Computed values

compound  space group  theory  result  observed
trimanganese silicide (Mn$_{3}$Si)  Pmmn  r²SCAN  mean density of states in a window of roughly ±0.2 eV centred on E$_{F}$ 0.586 states/eV per atom; DOS spin polarization near E$_{F}$ -11.49 %; highest spin magnetic moment among all atomic sites 2.496 μB  Mn3Si (Heusler type, Fm-3m): ordered moment 2 μB (for Mn, Mn I site, approximate)
NbNiSn  F-43m  r²SCAN+rVV10  mean density of states in a window of roughly ±0.2 eV centred on E$_{F}$ 1.129 states/eV per atom; mean magnitude of the group velocity on the Fermi surface 2.434 10⁵ m/s  -